DFT results

With HSE06, we obtain for an extra hydrogen atom in an interstitial position near the boundary between HfO2/SiO2 and the (001) face of Si0.5Ge0.5 strained to match silicon (6.7 Å into the Si0.5Ge0.5 from interface 1, the upper (001) face of Si0.5Ge0.5 against SiO2, bonded to 1 Ge + 1 Si at charge +1, bonded to 1 Si at charge -1) (remark: one site in one model; its depth differs with its charge) a total spin magnetic moment (q = +1) of 0.00 μ_B, a d_min of the H atom (bond to Si, q = +1) of 1.58 Å and an IAO partial charge on H (charge state +1) of -0.11 e.

Calculations on a single Co adatom on one layer of pseudomorphic Ta on Mo(110) with transition-state theory on RPBE with r2SCAN+rVV10's prefactor (remark: not checked against measurements; functionals disagree on its spin; the added element's arrangement is assumed) yield a jump rate per path along the easiest diffusion direction at 25 °C of 5500 s⁻¹, a jump rate per path along the easiest diffusion direction at 100 °C of 290000 s⁻¹, a jump rate per path along the easiest diffusion direction at 250 °C of 2.7e+07 s⁻¹ and a jump rate per path along the easiest diffusion direction at 400 °C of 3.4e+08 s⁻¹.

With HISS, we obtain for O-site N in amorphous In-Ga mixed oxide ([In]:[Ga] = 2:1) (host O site with Ga/In/In/Ga neighbours originally at 1.85/2.17/2.18/2.23 Å) (remark: a learned potential made the glass; not checked against measurements, and a related check on crystals missed; a single hole may be bound too weakly; one site in one model) a donor ionization energy (0/+) of 1.09 eV, a (-/0) thermodynamic transition level below the conduction band edge of 1.02 eV, a (0/+) thermodynamic transition level above the valence band edge of 2.20 eV and an acceptor ionization energy (-/0) of 2.28 eV.

Calculations on one lithium atom on free-standing monolayer 1H-WSe2 with a vacancy of one tungsten and all its six selenium neighbours with r2SCAN+rVV10 (remark: not checked against measurements; the empty opening is metastable; leaving the opening costs more) yield a through-plane migration barrier across the sheet from the landing site of 0.12 eV.

Calculations on gaseous Cu(NH3) (name: amminecopper) with binary-encounter-Bethe (BEB) theory on Hartree-Fock orbitals with an ωB97M-V threshold (remark: not checked against measurements; Hartree-Fock's electronic state may differ from DFT's) yield a total ionisation cross section σ_ion for 8 eV electrons of 1.01 Å², a total ionisation cross section σ_ion for 10 eV electrons of 1.72 Å², a total ionisation cross section σ_ion for 12 eV electrons of 2.23 Å², a total ionisation cross section σ_ion for 15 eV electrons of 2.99 Å², a total ionisation cross section σ_ion for 20 eV electrons of 4.04 Å² and a total ionisation cross section σ_ion for 30 eV electrons of 5.53 Å².

With a collision-limit estimate on r2SCAN-D4//PBE0-D3(BJ), we obtain for the gas-phase reaction VCl3(OSiMe3) → VCl3 + OSiMe3 (remark: not checked against measurements) an upper bound on log10(k∞/s⁻¹) at 200 °C of -25.5, an upper bound on log10(k∞/s⁻¹) at 300 °C of -17.7 and an upper bound on log10(k∞/s⁻¹) at 400 °C of -12.2.

With harmonic transition-state theory on rev-vdW-DF2, we obtain for the CCN* → CN* + C* step on the tetragonal MoSi2(112) surface with Si termination (remark: this method missed its lab check on barriers) a log10(k_1/s⁻¹), forward step, T = 200 °C of -5.8, a log10(k_1/s⁻¹), forward step, T = 300 °C of -2.4 and a log10(k_1/s⁻¹), forward step, T = 400 °C of -0.1.

Calculations on surface-bound SiClI2 on silicon-terminated Mo3Si(110) with r2SCAN+rVV10//rev-vdW-DF2 (remark: the same calculation in rev-vdW-DF2 missed its lab check) yield a ΔE_f [HCl(g)/SiH4(g)/HI(g)/H2(g) reference] of -4.30 eV.

Calculations on polar orthorhombic (Pca21) HfO2 with Al on 12.5% of the cation sites, Ce on 6.25% of the cation sites and compensating vacancies on 3.12% of the O sites (stress-free, one quasi-random Hf26Al4Ce2O62 cell) with r2SCAN+rVV10 yield a cell volume per cation of 32.89 Å3 and a d_polar, anion average, referenced to fluorite sites of 0.223 Å.

With BEEF-vdW on rescaled rev-vdW-DF2 geometries, we obtain for H_ad on the (10-10) face of Ru (H at 1.4 at./nm², strongest binding site) (remark: the same calculation in rev-vdW-DF2 missed its lab check on pure metals) a chemisorption energy of hydrogen (reference: 0.5 H2 gas, exothermic negative) of -0.38 eV.

Calculations on an O atom (bonded to 1 Ga and 3 Zn; 2.98 Å from the defect) at an O vacancy (charge +2; the missing O was bonded to 1 In, 1 Ga and 2 Zn; nearest metals Zn at 1.9 Å, Ga at 2.1 Å, Zn at 2.5 Å, In at 3.0 Å and Ga at 3.1 Å) in glassy InGaZnO4 with LAK on r2SCAN geometries (remark: such values missed their lab check; a learned potential made the glass) yield a ¹⁷O quadrupole coupling C_Q (eQV_zz/h) of 2.15 MHz.

With transition-state theory with Eckart tunneling on r2SCAN-D4//ωB97X-D3(BJ), we obtain for gas-phase silyl group transfer between RhH(CO)4 and SiH4 producing Rh(SiH3)(CO)4 and H2 (remark: not checked against measurements) a log₁₀[k_∞(100 °C)/(cm³ molec⁻¹ s⁻¹)] of -40.3, a log₁₀[k_∞(200 °C)/(cm³ molec⁻¹ s⁻¹)] of -34.6, a log₁₀[k_∞(300 °C)/(cm³ molec⁻¹ s⁻¹)] of -30.9 and a log₁₀[k_∞(400 °C)/(cm³ molec⁻¹ s⁻¹)] of -28.1.

Calculations on oxidative attack by aqueous H2O2 on the Ge–H bond of the Ge model cluster GeH(GeH3)F-H (3 extra explicit H2O, [etchant] = 1 M, multistep oxidation pathway) with PBE0-D3(BJ)/SMD//B3LYP-D4 (remark: this method missed its lab check; in ωB97M-V/SMD it lies below a neighboring minimum, so is no barrier from that side) yield a free energy of TS1 with respect to the isolated reactants at 25 °C (Ge–O formation with 2 H transfers) of 59.8 kJ mol⁻¹.

Calculations on Ru diffusion via vacancies in NbN (P-6m2) (on the Nb sublattice, in a pair with one Nb vacancy) with optB86b-vdW on r2SCAN geometries (remark: not checked against measurements; activation energies built on it missed their lab check) yield an activation energy for migration within the (001) plane of 3.16 eV, an upper bound on the migration barrier for three-dimensional diffusion of 3.94 eV and a highest saddle-point energy for solute jumps, relative to the most stable solute–vacancy pair of 3.06 eV.

With ωB97X-D3(BJ), we obtain for gaseous Ru(chd)(CO)3 (name: tricarbonyl(1,3-cyclohexadiene)ruthenium) a vibrational zero-point energy of 4.149 eV.

Calculations on the gas-phase dissociation InF(NH2)2 → In(NH2)2 + F with ωB97M-V//ωB97X-D3(BJ) (remark: not checked against measurements) yield a ΔE_diss(0 K) of 4.92 eV.